First-principles data

Within r²SCAN+rVV10, a surface Zr atom (bonded to 6 O, and to Cl of the adsorbate; 0.8 Å below the adsorbate-free surface's top heavy atom; one of 2 alike) beside reacted SiMe3Cl (split into C3H9Si (on O) and Cl (on Zr)) on clean (-111) face of ZrO₂ in the monoclinic phase (θ = 0.75 nm⁻²) (remark: other products may be lower) is found to have a d_min(Zr–O) of 2.00 Å, a distance from Zr to its farthest bonded O neighbor of 2.25 Å and an interatomic distance of the Zr-Cl bond (substrate to adsorbate) of 3.12 Å.

Within r²SCAN+rVV10, a Zr atom (in C6H20HfN3O3Zr; bonded to 2 O and 3 N) of the adsorbed product of the step Hf-O-H* + Zr(NMe2)4 → Hf-O-Zr(NMe2)3* + HNMe2 (earlier: HfCl4 binds at O-H and loses Cl as HCl, then H2O replaces the grafted group's Cl with OH, releasing HCl (three times)) on α-cristobalite SiO2(101) with 4.9 single silanols per nm² (coverage 0.61 per nm²) (remark: the product may have lower forms) is found to have a d_min(Zr–O) of 2.02 Å, a distance from Zr to its farthest bonded O neighbor of 2.38 Å, a d_min(Zr–N) of 2.04 Å, a distance from Zr to its farthest bonded N neighbor of 2.18 Å and a vertical distance above the highest heavy atom of the adsorbate-free surface of 2.7 Å.